DFT results

BaNbSbO6 (P312, No. 149) by MACE-MPA-0 (machine-learned potential) -> volume 16.5 Å³ per atom